First-principles data

DFT (r2SCAN) predicts that a Ga atom (bonded to 4 O; 2.41 Å from the defect) at interstitial H (charge -1; as a hydroxyl; nearest metals Ga at 2.4 Å, Ga at 2.8 Å, Zn at 2.8 Å, In at 2.9 Å and In at 3.1 Å) in amorphous In-Ga-Zn oxide (In:Ga:Zn = 2:3:1) (remark: such values missed their lab check; a learned potential made the glass; it may ionize in a larger cell; metals trap two of the electrons, and in HSE06 such forms are almost never as stable as charge +1; includes a lasting rearrangement of the glass) has a ⁷¹Ga quadrupole coupling constant (C_Q) of 14.8 MHz and an electric field gradient asymmetry parameter of 0.30.

rev-vdW-DF2 gives Ir(C₂H₄) adsorbed on the Ir (100) facet a sum of net atomic Bader charges over the adsorbate of 0.09 e, a ΔΦ (after minus before adsorption) at one adsorbate per 1.19 nm² of -0.68 eV and a wavenumber of the stiffest harmonic adsorbate mode of 3112 cm⁻¹.